Crystal  System  Method  Remark  Barrier to domain-wall motion in the defect-free reference, same wall area [eV]
Gd in place of Hf at the 180° domain wall on (010) in polar orthorhombic (Pca21) HfO2  with the tetragonal pattern kept and the polar layers in register, charge -1, defect at (0, 0, 0) of the non-polar parent's cell, one defect per 53 Å² of wall, wall moving with oxygen staying in its cation tetrahedron  HSE06 on r2SCAN+rVV10 geometries  not checked against measurements  0.254